- La1 O9 Ta3 (No. 12), W-for-Ta substitution (W_Ta), 4i site at (0.25, 0, 0.73): r²SCAN with HSE06 band edges (remark: further charges may be stable) (+1/0) charge transition level above the VBM 3.21 eV, (+1/0) charge transition level below the CBM 0.58 eV
- diopside (CaMgSi2O6), vacant Mg site (Va_Mg): HSE06 (remark: further charges may be stable) (+2/0) charge transition level above the VBM 0.99 eV, (+2/0) charge transition level below the CBM 6.02 eV, (0/-2) charge transition level above the VBM 1.64 eV, (0/-2) charge transition level below the CBM 5.37 eV